Relaxed structures from a DFT study of W substituting for Al at the coincidence interface of Al-terminated θ-CuAl2(001) with Ta-terminated WC-type TaN(0001)

They can include metastable forms and reference structures, such as a clean host or a free molecule. Learned potentials proposed many of the starting structures, and made any amorphous part.

A periodic cell (Al61Cu31N45Ta60W), relaxed in r2SCAN with the first 48 atoms held:
198
Lattice="6.0007 6.0007 0 -12.0015 6.0007 0 -0.9272 -0.064 23.9931" pbc="T T T"
Cu -1.676 2.666 0.045
Cu 0.016 4.354 0.049
Al -8.408 5.082 0.227
Al -3.831 6.52 0.214
Al -1 6.489 0.239
Al 1.745 6.916 0.224
Al -7.107 9.763 0.186
Al -3.812 3.678 0.258
Al -6.543 7.135 0.324
Al -4.467 9.224 0.326
Al 0.644 2.031 0.43
Al 2.367 4.183 0.426
Al 4.484 6.301 0.42
Al -0.233 8.9 1.346
N -9.531 5.256 20.32
N -7.523 7.259 20.347
N -5.535 9.249 20.348
N -1.137 2.862 20.418
N -3.934 3.651 20.368
N -6.737 4.447 20.389
N 0.883 4.844 20.41
N -1.928 5.659 20.368
N -12.331 6.046 20.366
N -4.745 6.469 20.356
N 2.879 6.842 20.411
N 0.071 7.654 20.395
N -10.321 8.055 20.365
N -2.721 8.462 20.39
N -8.333 10.058 20.376
Ta -4.314 2.047 21.843
Ta -5.137 4.861 21.806
Ta -7.973 5.676 21.791
Ta -0.339 6.023 21.839
Ta -10.721 6.429 21.774
Ta -3.154 6.846 21.805
Ta -8.712 8.436 21.81
Ta -3.969 9.682 21.793
Ta -6.727 10.421 21.815
Ta -1.525 1.22 21.89
Ta 0.488 3.234 21.888
Ta -2.366 4.076 21.852
Ta 2.478 5.23 21.939
Ta -5.948 7.657 21.87
Ta -1.124 8.832 21.93
Cu -6.841 4.748 23.86
Cu -3.059 8.53 23.858
Cu -11.805 5.641 23.961
Cu -9.945 7.494 23.956
Cu -2.856 2.064 1.949
Cu -5.753 10.892 1.93
Cu 0.626 5.534 2.016
Cu -8.221 8.502 1.956
Cu -5.338 5.388 2.061
Cu -2.559 8.141 2.107
Al -1.319 4.025 2.425
Al -9.643 6.408 2.515
Al -0.543 1.251 2.955
Al 1.494 3.291 3.074
Al -4.542 3.296 3.336
Al -7.636 4.498 3.262
Al -3.246 6.124 3.314
Al -6.382 7.377 3.265
Al -4.431 9.299 3.312
Al -7.638 10.44 3.3
Al 2.517 6.256 3.373
Al -0.452 7.332 3.427
Cu -5.394 11.416 4.232
Cu -2.396 2.41 4.28
Cu -8.474 8.257 4.301
Cu 0.48 5.294 4.438
Cu -5.464 5.372 4.455
Cu -2.44 8.342 4.501
Al -10.492 7.421 5.443
Al -3.364 4.421 5.458
Al 4.528 6.379 5.496
Al -6.48 9.399 5.458
Al -6.377 3.315 5.582
Al 2.582 4.386 5.553
Al -7.509 6.246 5.644
Al 1.511 7.376 5.608
Al -4.516 7.504 5.567
Al -0.364 3.329 5.658
Al -1.498 6.288 5.742
Al -3.444 10.324 5.744
Cu -5.465 11.478 6.625
Cu -2.447 2.447 6.682
Cu -8.453 8.356 6.702
Cu 0.61 5.389 6.918
Cu -5.244 5.489 6.852
Cu -2.363 8.35 6.969
Cu -5.128 9.112 7.467
Al -7.206 4.42 7.926
Al 2.805 6.209 7.879
Al -9.279 6.32 7.876
Al -0.406 1.414 7.981
Al -4.958 2.643 8.022
Al 1.696 3.47 8.019
Al -2.959 4.694 8.065
Al -7.292 10.274 8.136
Al -6.546 7.235 8.279
Al -0.979 6.685 8.419
Cu -0.642 3.961 8.603
Al -3.878 7.28 8.558
Cu -3.283 9.836 8.853
Cu -5.226 11.384 8.941
Cu -2.608 2.342 8.99
Cu -8.524 8.35 9.142
Cu -5.164 4.954 9.18
W -5.596 9.106 10.352
Al -1.142 2.842 10.847
Al -3.891 3.566 10.804
Al -6.958 4.401 10.768
Al 0.788 4.8 10.779
Al -1.972 5.66 10.828
Al 2.805 6.834 10.801
Al -0.013 7.645 10.822
Al -10.334 7.976 10.814
Al -9.715 5.162 10.885
Al -12.356 5.966 10.898
Al -4.801 6.559 10.94
Al -7.514 7.191 10.933
Al -2.879 8.428 10.889
Al -8.285 9.992 10.866
Ta -1.543 1.215 13.109
Ta -4.358 2.027 13.103
Ta 0.46 3.221 13.102
Ta -2.346 4.033 13.11
Ta -5.16 4.827 13.116
Ta 2.46 5.218 13.085
Ta -7.968 5.619 13.095
Ta -0.34 6.025 13.128
Ta -5.957 7.635 13.13
Ta -1.16 8.824 13.099
Ta -3.968 9.613 13.131
Ta -6.735 10.404 13.116
Ta -10.744 6.432 13.153
Ta -3.135 6.809 13.152
Ta -8.762 8.424 13.169
N -1.149 2.838 14.581
N -3.955 3.639 14.579
N -6.755 4.435 14.577
N 0.857 4.834 14.579
N -9.559 5.237 14.593
N -1.942 5.636 14.597
N -12.355 6.035 14.588
N -4.753 6.431 14.592
N 2.848 6.838 14.575
N -7.557 7.235 14.593
N 0.046 7.638 14.584
N -10.358 8.047 14.607
N -2.751 8.435 14.593
N -5.561 9.238 14.586
N -8.355 10.045 14.589
Ta -1.546 1.239 16.028
Ta -4.343 2.037 16.025
Ta 0.455 3.241 16.032
Ta -2.342 4.035 16.028
Ta -5.143 4.833 16.023
Ta 2.457 5.241 16.028
Ta -7.944 5.634 16.02
Ta -0.339 6.037 16.032
Ta -10.748 6.439 16.029
Ta -3.141 6.834 16.032
Ta -5.945 7.634 16.025
Ta -8.746 8.44 16.032
Ta -1.142 8.836 16.027
Ta -3.943 9.636 16.023
Ta -6.748 10.441 16.026
N -1.143 2.845 17.491
N -3.941 3.64 17.483
N -6.741 4.439 17.478
N 0.861 4.845 17.493
N -9.542 5.243 17.469
N -1.937 5.642 17.486
N -12.35 6.049 17.479
N -4.742 6.443 17.478
N 2.859 6.845 17.491
N -7.542 7.244 17.473
N 0.061 7.644 17.488
N -10.348 8.052 17.482
N -2.736 8.444 17.481
N -5.544 9.244 17.473
N -8.347 10.051 17.483
Ta -4.334 2.042 18.945
Ta -2.333 4.045 18.941
Ta -5.135 4.843 18.929
Ta -7.932 5.643 18.915
Ta -0.329 6.046 18.946
Ta -10.738 6.449 18.915
Ta -3.131 6.846 18.93
Ta -5.933 7.646 18.924
Ta -8.735 8.449 18.926
Ta -3.931 9.644 18.917
Ta -6.736 10.448 18.926
Ta -1.535 1.248 18.953
Ta 0.465 3.248 18.954
Ta 2.467 5.248 18.956
Ta -1.131 8.845 18.951

A periodic cell (Al61Cu31N45Ta60W), relaxed in r2SCAN with the first 48 atoms held:
198
Lattice="6.0007 6.0007 0 -12.0015 6.0007 0 -0.9272 -0.064 23.9931" pbc="T T T"
Cu -1.676 2.666 0.045
Cu 0.016 4.354 0.049
Al -8.408 5.082 0.227
Al -3.831 6.52 0.214
Al -1 6.489 0.239
Al 1.745 6.916 0.224
Al -7.107 9.763 0.186
Al -3.812 3.678 0.258
Al -6.543 7.135 0.324
Al -4.467 9.224 0.326
Al 0.644 2.031 0.43
Al 2.367 4.183 0.426
Al 4.484 6.301 0.42
Al -0.233 8.9 1.346
N -9.531 5.256 20.32
N -7.523 7.259 20.347
N -5.535 9.249 20.348
N -1.137 2.862 20.418
N -3.934 3.651 20.368
N -6.737 4.447 20.389
N 0.883 4.844 20.41
N -1.928 5.659 20.368
N -12.331 6.046 20.366
N -4.745 6.469 20.356
N 2.879 6.842 20.411
N 0.071 7.654 20.395
N -10.321 8.055 20.365
N -2.721 8.462 20.39
N -8.333 10.058 20.376
Ta -4.314 2.047 21.843
Ta -5.137 4.861 21.806
Ta -7.973 5.676 21.791
Ta -0.339 6.023 21.839
Ta -10.721 6.429 21.774
Ta -3.154 6.846 21.805
Ta -8.712 8.436 21.81
Ta -3.969 9.682 21.793
Ta -6.727 10.421 21.815
Ta -1.525 1.22 21.89
Ta 0.488 3.234 21.888
Ta -2.366 4.076 21.852
Ta 2.478 5.23 21.939
Ta -5.948 7.657 21.87
Ta -1.124 8.832 21.93
Cu -6.841 4.748 23.86
Cu -3.059 8.53 23.858
Cu -11.805 5.641 23.961
Cu -9.945 7.494 23.956
Cu -5.792 10.882 1.933
Cu -2.836 2.018 1.964
Cu 0.629 5.504 2.018
Cu -8.223 8.453 1.954
Cu -5.336 5.326 2.055
Cu -2.574 8.071 2.092
Al -1.342 4.008 2.45
Al -9.684 6.349 2.536
Al -0.551 1.203 2.988
Al 1.477 3.248 3.04
Al -4.558 3.202 3.345
Al -7.706 4.412 3.259
Al -3.26 6.04 3.303
Al -6.437 7.268 3.267
Al -4.495 9.205 3.259
Al -7.693 10.366 3.311
Al 2.496 6.2 3.399
Al -0.492 7.269 3.417
Cu -2.433 2.317 4.316
Cu -8.572 8.128 4.281
Cu -5.5 11.278 4.258
Cu 0.439 5.207 4.431
Cu -5.521 5.257 4.426
Cu -2.512 8.241 4.489
Al -3.394 4.341 5.443
Al -10.608 7.259 5.415
Al -6.566 9.216 5.422
Al 4.438 6.269 5.53
Al -6.467 3.206 5.59
Al 2.503 4.263 5.601
Al -7.603 6.097 5.616
Al 1.456 7.3 5.633
Al -4.582 7.353 5.552
Al -0.393 3.246 5.666
Al -1.536 6.218 5.745
Al -3.549 10.227 5.683
Cu -2.465 2.365 6.708
Cu -8.617 8.178 6.671
Cu -5.601 11.328 6.662
Cu -5.35 5.259 6.796
Cu 0.567 5.321 6.915
Cu -2.473 8.278 6.959
Cu -5.201 8.966 7.416
Al -9.483 6.086 7.877
Al -0.343 1.378 8.045
Al -4.959 2.65 8.014
Al -7.323 4.269 7.985
Al -2.982 4.648 8.036
Al 2.724 6.176 7.995
Al -7.514 10.056 7.991
Al -6.665 7.044 8.122
Al 1.722 3.574 8.264
Al -0.986 6.676 8.398
Al -3.936 7.142 8.514
Cu -0.683 3.923 8.568
Cu -3.462 9.688 8.948
Cu -2.62 2.34 8.995
Cu -5.513 11.061 8.99
Cu -8.651 8.059 9.053
Cu -5.221 4.979 9.155
Al 1.658 2.084 10.806
Al -1.143 2.87 10.843
Al -3.896 3.588 10.8
W 3.534 4.176 10.821
Al -6.913 4.415 10.81
Al 0.813 4.826 10.755
Al -9.606 5.342 10.799
Al -1.914 5.624 10.802
Al 2.822 6.865 10.816
Al 0.007 7.648 10.818
Al -5.576 9.299 10.764
Al -0.446 0.117 10.87
Al -4.783 6.526 10.936
Al -7.479 7.258 10.883
Al -2.732 8.361 10.866
Ta -1.549 1.245 13.127
Ta -4.358 2.049 13.112
Ta 0.481 3.254 13.1
Ta -2.33 4.047 13.111
Ta -5.136 4.834 13.127
Ta 2.446 5.269 13.114
Ta -7.937 5.649 13.09
Ta -0.332 6.043 13.127
Ta -10.727 6.453 13.103
Ta -3.126 6.832 13.133
Ta -5.932 7.659 13.124
Ta -8.726 8.457 13.122
Ta -1.136 8.837 13.113
Ta -3.939 9.651 13.125
Ta -6.733 10.446 13.117
N -1.137 2.856 14.584
N -3.943 3.653 14.586
N -6.743 4.453 14.581
N 0.859 4.853 14.596
N -9.54 5.259 14.575
N -1.934 5.653 14.595
N -12.347 6.059 14.584
N -4.744 6.453 14.586
N 2.857 6.862 14.599
N -7.537 7.259 14.583
N 0.054 7.653 14.593
N -10.339 8.069 14.584
N -2.738 8.452 14.586
N -5.54 9.261 14.592
N -8.346 10.066 14.569
Ta -1.535 1.253 16.032
Ta -4.336 2.05 16.033
Ta 0.465 3.252 16.029
Ta -2.334 4.05 16.03
Ta -5.135 4.849 16.024
Ta 2.465 5.254 16.037
Ta -7.935 5.653 16.014
Ta -0.333 6.049 16.036
Ta -10.736 6.456 16.015
Ta -3.133 6.85 16.028
Ta -5.933 7.652 16.022
Ta -8.735 8.454 16.021
Ta -1.134 8.85 16.029
Ta -3.933 9.653 16.017
Ta -6.735 10.456 16.022
N -1.135 2.854 17.493
N -3.935 3.651 17.485
N -6.736 4.45 17.477
N 0.865 4.853 17.495
N -9.535 5.255 17.463
N -1.933 5.652 17.486
N -12.341 6.059 17.475
N -4.736 6.454 17.477
N 2.866 6.855 17.495
N -7.535 7.255 17.468
N 0.066 7.653 17.492
N -10.339 8.06 17.474
N -2.731 8.454 17.479
N -5.536 9.255 17.47
N -8.339 10.06 17.479
Ta -4.331 2.047 18.947
Ta -2.33 4.05 18.942
Ta -5.132 4.849 18.929
Ta -7.929 5.649 18.913
Ta -0.327 6.051 18.947
Ta -10.733 6.455 18.911
Ta -3.128 6.852 18.93
Ta -5.93 7.652 18.923
Ta -8.731 8.454 18.922
Ta -3.928 9.651 18.914
Ta -6.733 10.453 18.924
Ta -1.531 1.253 18.954
Ta 0.468 3.252 18.953
Ta 2.47 5.252 18.957
Ta -1.129 8.851 18.951

A periodic cell (Al61Cu31N45Ta60W), relaxed in r2SCAN with the first 48 atoms held:
198
Lattice="6.0007 6.0007 0 -12.0015 6.0007 0 -0.9272 -0.064 23.9931" pbc="T T T"
Cu -1.676 2.666 0.045
Cu 0.016 4.354 0.049
Al -8.408 5.082 0.227
Al -3.831 6.52 0.214
Al -1 6.489 0.239
Al 1.745 6.916 0.224
Al -7.107 9.763 0.186
Al -3.812 3.678 0.258
Al -6.543 7.135 0.324
Al -4.467 9.224 0.326
Al 0.644 2.031 0.43
Al 2.367 4.183 0.426
Al 4.484 6.301 0.42
Al -0.233 8.9 1.346
N -9.531 5.256 20.32
N -7.523 7.259 20.347
N -5.535 9.249 20.348
N -1.137 2.862 20.418
N -3.934 3.651 20.368
N -6.737 4.447 20.389
N 0.883 4.844 20.41
N -1.928 5.659 20.368
N -12.331 6.046 20.366
N -4.745 6.469 20.356
N 2.879 6.842 20.411
N 0.071 7.654 20.395
N -10.321 8.055 20.365
N -2.721 8.462 20.39
N -8.333 10.058 20.376
Ta -4.314 2.047 21.843
Ta -5.137 4.861 21.806
Ta -7.973 5.676 21.791
Ta -0.339 6.023 21.839
Ta -10.721 6.429 21.774
Ta -3.154 6.846 21.805
Ta -8.712 8.436 21.81
Ta -3.969 9.682 21.793
Ta -6.727 10.421 21.815
Ta -1.525 1.22 21.89
Ta 0.488 3.234 21.888
Ta -2.366 4.076 21.852
Ta 2.478 5.23 21.939
Ta -5.948 7.657 21.87
Ta -1.124 8.832 21.93
Cu -6.841 4.748 23.86
Cu -3.059 8.53 23.858
Cu -11.805 5.641 23.961
Cu -9.945 7.494 23.956
Cu -5.765 10.859 1.923
Cu -2.834 2.014 1.974
Cu 0.631 5.512 2.009
Cu -8.211 8.443 1.951
Cu -5.321 5.322 2.059
Cu -2.555 8.072 2.11
Al -1.291 3.96 2.45
Al -9.669 6.347 2.537
Al -0.546 1.186 2.991
Al 1.489 3.235 3.045
Al -4.556 3.201 3.348
Al -7.695 4.405 3.267
Al -3.283 6.076 3.336
Al -6.42 7.277 3.272
Al -4.471 9.194 3.286
Al -7.688 10.38 3.273
Al 2.48 6.201 3.414
Al -0.483 7.265 3.433
Cu -5.473 11.271 4.238
Cu -2.445 2.31 4.332
Cu -8.542 8.153 4.286
Cu 0.408 5.171 4.403
Cu -5.533 5.267 4.436
Cu -2.496 8.242 4.534
Al -3.405 4.34 5.446
Al -10.555 7.242 5.393
Al -6.545 9.246 5.401
Al 4.451 6.26 5.499
Al -6.435 3.204 5.586
Al 2.491 4.267 5.568
Al -7.616 6.124 5.632
Al -4.569 7.364 5.607
Al -0.372 3.156 5.659
Al 1.439 7.239 5.696
Al -3.537 10.223 5.742
Al -1.546 6.202 5.766
Cu -2.493 2.362 6.721
Cu -8.601 8.225 6.691
Cu -5.573 11.353 6.653
Cu -5.34 5.258 6.803
Cu 0.501 5.197 6.888
Cu -2.386 8.273 7.019
Cu -5.274 8.987 7.45
Al -7.631 10.279 7.835
Al -9.522 6.216 7.944
Al -5.103 2.723 8.022
Al -7.38 4.368 7.97
Al -0.737 1.08 8.139
Al -3.035 4.645 8.059
Al -6.679 7.065 8.145
Al 1.587 3.433 8.236
Al 2.323 6.158 8.276
Cu -0.794 3.687 8.418
Al -0.888 6.523 8.457
Al -3.921 7.157 8.521
Cu -3.486 9.704 8.921
Cu -2.789 2.324 9.004
Cu -5.525 11.047 8.991
Cu -8.577 8.231 9.096
Cu -5.276 5.044 9.153
Al 1.639 2.117 10.811
Al -1.182 2.907 10.793
Al -3.942 3.619 10.809
Al 3.554 4.081 10.761
Al -6.9 4.417 10.815
W 0.725 4.931 10.794
Al -9.602 5.32 10.82
Al -1.968 5.644 10.811
Al 2.735 6.864 10.848
Al 0.024 7.648 10.79
Al -5.507 9.277 10.774
Al -0.402 0.133 10.896
Al -4.77 6.523 10.94
Al -7.483 7.203 10.884
Al -2.74 8.396 10.872
Ta -1.549 1.256 13.116
Ta -4.362 2.045 13.11
Ta 0.476 3.24 13.089
Ta -2.324 4.064 13.097
Ta -5.133 4.84 13.138
Ta 2.469 5.237 13.099
Ta -7.933 5.644 13.099
Ta -0.338 6.05 13.118
Ta -10.732 6.457 13.111
Ta -3.127 6.845 13.141
Ta -5.934 7.666 13.111
Ta -1.138 8.842 13.118
Ta -3.934 9.653 13.134
Ta -6.742 10.452 13.104
Ta -8.726 8.448 13.151
N -1.14 2.864 14.584
N -3.939 3.653 14.581
N -6.742 4.454 14.586
N 0.865 4.851 14.56
N -9.54 5.262 14.581
N -1.937 5.656 14.599
N -12.344 6.06 14.578
N -4.743 6.457 14.591
N 2.852 6.855 14.588
N -7.537 7.257 14.582
N 0.056 7.656 14.598
N -10.341 8.066 14.589
N -2.737 8.458 14.593
N -5.543 9.266 14.585
N -8.346 10.061 14.587
Ta -1.537 1.254 16.027
Ta -4.334 2.05 16.029
Ta 0.464 3.253 16.026
Ta -2.334 4.05 16.026
Ta -5.134 4.85 16.026
Ta 2.465 5.254 16.029
Ta -7.934 5.653 16.018
Ta -0.333 6.051 16.034
Ta -10.739 6.457 16.018
Ta -3.133 6.851 16.032
Ta -5.934 7.654 16.022
Ta -8.735 8.455 16.024
Ta -1.133 8.85 16.032
Ta -3.935 9.655 16.02
Ta -6.738 10.458 16.019
N -1.136 2.855 17.489
N -3.934 3.651 17.485
N -6.735 4.451 17.479
N 0.867 4.853 17.491
N -9.536 5.256 17.464
N -1.933 5.652 17.485
N -12.342 6.059 17.475
N -4.736 6.455 17.477
N 2.865 6.854 17.491
N -7.535 7.256 17.47
N 0.067 7.654 17.49
N -10.34 8.061 17.475
N -2.731 8.455 17.482
N -5.537 9.257 17.47
N -8.34 10.061 17.479
Ta -4.331 2.047 18.946
Ta -2.33 4.05 18.941
Ta -5.131 4.849 18.929
Ta -7.929 5.65 18.914
Ta -0.327 6.051 18.946
Ta -10.734 6.455 18.912
Ta -3.128 6.852 18.93
Ta -5.93 7.653 18.923
Ta -8.731 8.455 18.923
Ta -3.928 9.651 18.915
Ta -6.733 10.454 18.924
Ta -1.532 1.253 18.953
Ta 0.468 3.252 18.952
Ta 2.47 5.252 18.955
Ta -1.128 8.851 18.952

A periodic cell (Al61Cu31N45Ta60W), relaxed in r2SCAN with the first 48 atoms held:
198
Lattice="6.0007 6.0007 0 -12.0015 6.0007 0 -0.9272 -0.064 23.9931" pbc="T T T"
Cu -1.676 2.666 0.045
Cu 0.016 4.354 0.049
Al -8.408 5.082 0.227
Al -3.831 6.52 0.214
Al -1 6.489 0.239
Al 1.745 6.916 0.224
Al -7.107 9.763 0.186
Al -3.812 3.678 0.258
Al -6.543 7.135 0.324
Al -4.467 9.224 0.326
Al 0.644 2.031 0.43
Al 2.367 4.183 0.426
Al 4.484 6.301 0.42
Al -0.233 8.9 1.346
N -9.531 5.256 20.32
N -7.523 7.259 20.347
N -5.535 9.249 20.348
N -1.137 2.862 20.418
N -3.934 3.651 20.368
N -6.737 4.447 20.389
N 0.883 4.844 20.41
N -1.928 5.659 20.368
N -12.331 6.046 20.366
N -4.745 6.469 20.356
N 2.879 6.842 20.411
N 0.071 7.654 20.395
N -10.321 8.055 20.365
N -2.721 8.462 20.39
N -8.333 10.058 20.376
Ta -4.314 2.047 21.843
Ta -5.137 4.861 21.806
Ta -7.973 5.676 21.791
Ta -0.339 6.023 21.839
Ta -10.721 6.429 21.774
Ta -3.154 6.846 21.805
Ta -8.712 8.436 21.81
Ta -3.969 9.682 21.793
Ta -6.727 10.421 21.815
Ta -1.525 1.22 21.89
Ta 0.488 3.234 21.888
Ta -2.366 4.076 21.852
Ta 2.478 5.23 21.939
Ta -5.948 7.657 21.87
Ta -1.124 8.832 21.93
Cu -6.841 4.748 23.86
Cu -3.059 8.53 23.858
Cu -11.805 5.641 23.961
Cu -9.945 7.494 23.956
Cu -5.73 10.862 1.935
Cu -2.819 2.011 1.958
Cu 0.655 5.486 2.015
Cu -8.174 8.449 1.952
Cu -5.279 5.313 2.065
Cu -2.531 8.081 2.1
Al -1.287 3.983 2.508
Al -9.624 6.361 2.524
Al -0.506 1.18 2.975
Al 1.549 3.229 3.065
Al -4.535 3.186 3.344
Al -7.628 4.46 3.282
Al -6.329 7.291 3.264
Al -4.42 9.2 3.314
Al -7.602 10.357 3.323
Al -3.275 6.135 3.373
Al 2.555 6.172 3.374
Al -0.458 7.246 3.41
Cu -2.381 2.299 4.292
Cu -8.45 8.151 4.289
Cu -5.381 11.319 4.253
Cu 0.496 5.194 4.43
Cu -5.434 5.283 4.463
Cu -2.424 8.29 4.501
Al -3.306 4.326 5.41
Al -6.382 9.219 5.419
Al 4.543 6.279 5.529
Al -10.47 7.307 5.46
Al -6.336 3.23 5.589
Al 2.598 4.277 5.566
Al 1.497 7.251 5.625
Al -0.358 3.213 5.652
Al -7.418 6.161 5.684
Al -3.405 10.295 5.71
Al -1.511 6.243 5.786
Al -4.358 7.333 5.811
Cu -2.456 2.359 6.693
Cu -8.38 8.212 6.678
Cu -5.45 11.349 6.657
Cu 0.585 5.227 6.923
Cu -5.183 5.268 6.86
Cu -2.295 8.381 6.963
Cu -5.144 9.012 7.535
Al 1.629 3.128 7.883
Al -7.238 4.381 7.941
Al -9.356 6.223 7.949
Al 2.669 6.179 7.942
Al -7.468 10.252 7.888
Al -2.905 4.591 8.046
Al -0.49 1.197 8.075
Al -4.963 2.586 8.051
Al -0.897 6.599 8.45
Al -6.336 7.046 8.381
Cu -0.594 3.755 8.576
W -3.576 7.014 8.659
Cu -3.327 9.789 8.888
Cu -2.622 2.292 9
Cu -5.382 11.123 9.002
Cu -8.467 8.276 9.084
Cu -5.181 4.847 9.197
Al 0.712 4.844 10.748
Al -5.431 9.182 10.671
Al -3.918 3.537 10.834
Al -6.905 4.409 10.818
Al -2.094 5.666 10.751
Al 2.78 6.838 10.819
Al 0.018 7.662 10.83
Al -10.323 8.054 10.766
Al -2.747 8.396 10.829
Al -8.314 10.047 10.784
Al -0.385 0.11 10.897
Al -1.191 2.873 10.855
Al -9.603 5.267 10.864
Al -4.815 6.512 10.9
Al -7.521 7.189 10.925
Ta -1.556 1.246 13.122
Ta -4.361 2.026 13.118
Ta 0.454 3.24 13.089
Ta -2.358 4.054 13.104
Ta -5.154 4.83 13.122
Ta 2.442 5.237 13.084
Ta -7.947 5.637 13.114
Ta -0.367 6.039 13.111
Ta -10.738 6.447 13.119
Ta -5.951 7.665 13.113
Ta -8.746 8.453 13.141
Ta -1.15 8.829 13.106
Ta -3.95 9.636 13.127
Ta -6.737 10.441 13.101
Ta -3.146 6.837 13.163
N -1.154 2.853 14.579
N -3.956 3.649 14.582
N -6.755 4.446 14.584
N 0.849 4.849 14.569
N -9.552 5.256 14.582
N -1.951 5.651 14.597
N -12.354 6.055 14.576
N -4.759 6.449 14.588
N 2.843 6.846 14.582
N -7.552 7.253 14.585
N 0.04 7.645 14.587
N -10.354 8.063 14.586
N -2.751 8.451 14.594
N -5.554 9.261 14.587
N -8.357 10.064 14.577
Ta -1.546 1.249 16.028
Ta -4.346 2.045 16.029
Ta 0.454 3.251 16.024
Ta -2.344 4.045 16.028
Ta -5.145 4.845 16.024
Ta 2.455 5.25 16.025
Ta -7.944 5.649 16.02
Ta -0.343 6.045 16.029
Ta -10.747 6.454 16.018
Ta -3.144 6.846 16.031
Ta -5.945 7.649 16.022
Ta -8.745 8.454 16.021
Ta -1.143 8.846 16.03
Ta -3.943 9.651 16.02
Ta -6.747 10.455 16.018
N -1.142 2.852 17.489
N -3.942 3.647 17.483
N -6.742 4.447 17.479
N 0.86 4.851 17.49
N -9.543 5.253 17.466
N -1.939 5.649 17.485
N -12.349 6.057 17.474
N -4.744 6.451 17.477
N 2.859 6.85 17.491
N -7.542 7.254 17.47
N 0.059 7.65 17.489
N -10.347 8.06 17.474
N -2.737 8.452 17.481
N -5.544 9.254 17.47
N -8.347 10.059 17.477
Ta -4.335 2.046 18.945
Ta -2.333 4.048 18.941
Ta -5.135 4.847 18.929
Ta -7.932 5.648 18.914
Ta -0.33 6.05 18.945
Ta -10.738 6.454 18.912
Ta -3.132 6.851 18.93
Ta -5.934 7.651 18.923
Ta -8.735 8.454 18.923
Ta -3.932 9.65 18.916
Ta -6.737 10.453 18.923
Ta -1.535 1.252 18.953
Ta 0.465 3.251 18.951
Ta 2.466 5.251 18.954
Ta -1.132 8.849 18.952
